crystal	system	theory	remark	stable charge state at the VBM of amorphous Al2O3 [e]	charge state of lowest formation energy at the conduction band minimum of amorphous Al2O3 [e]
interstitial O near the interface of amorphous Al2O3 on amorphous SiO2	0.1 Å into the amorphous SiO2 from interface 2, bonded to 1 Al + 1 O at charge +1, bonded to 3 Al at charge -2	r²SCAN	one site in one model; shallow levels aren't counted	0.00	-2